formula & symmetry & case & functional & remark & result \\
\hline
zinc-blende InP & F-43m & P on In's site next to P on In's site, charge 0, C1 symmetry, local vibrational mode: the 6th highest of 15 found about its light atoms, mostly of atoms other than the defect's P and P, in a phonon gap & r2SCAN meta-GGA & further local modes may be missing & proportion of the vibrational mode's kinetic energy localised on the phosphorus neighbour with the greater share among the 2 at 2.29 Å from the defect's phosphorus 0.44; proportion of the vibrational mode's kinetic energy localised on one phosphorus atom 2.27 Å from the defect's phosphorus 0.09; proportion of the vibrational mode's kinetic energy localised on one phosphorus atom 2.22 Å from the defect's phosphorus 0.08; proportion of the vibrational mode's kinetic energy localised on one phosphorus atom 2.19 Å from the defect's phosphorus 0.04; kinetic energy distribution (KED) fraction of the mode for P at 2.29 Å from the defect P (lower-share atom of 2) 0.04; fraction of the mode's kinetic energy on the defect P whose nearest-P distance is the shorter 0.03 \\
ZrSiO4 & I41/amd & Y on Zr's site next to interstitial H, charge 0, C1 symmetry, local vibrational mode: the 3rd highest of 4, in a phonon gap & r2SCAN meta-GGA & the structure may be metastable in r2SCAN & modal KE fraction (O neighbour, 0.99 Å from defect H) 0.45; KE(defect H)/KE(mode) 0.26; fractional contribution to the mode kinetic energy from a Si atom in the neighbourhood of the defect 0.20; inclination to the c axis of the motion of the hydrogen atom in the defect 41 deg \\
4H-SiC & P6$_{3}$mc & complex of a N interstitial and a Si-on-C antisite defect, 4H polytype, charge +1, C1 symmetry, local vibrational mode: the highest of 5 & r2SCAN meta-GGA & - & KE(defect N)/KE(mode) 0.79; mode KE fraction on one Si at 1.69 Å from defect N (higher of 2 values) 0.06; KE(defect Si)/KE(mode) 0.05; lesser of the fractional contributions to the mode kinetic energy from the 2 Si neighbours 1.69 Å away from the N of the defect 0.04; inclination to the c axis of the motion of the nitrogen atom in the defect 81 deg \\
wurtzite ZnO & P63mc & Cu on Zn's site next to N on O's site, charge -1, C3v symmetry, local vibrational mode: the highest of 2, 2-fold degenerate & r2SCAN meta-GGA & may lie within the host's longitudinal optical band & KE(defect N)/KE(mode) 0.81; mode KE fraction on one Zn at 1.92 Å from defect N (higher of 2 values) 0.03; lesser of the fractional contributions to the mode kinetic energy from the 2 Zn neighbours 1.92 Å away from the N of the defect 0.03 \\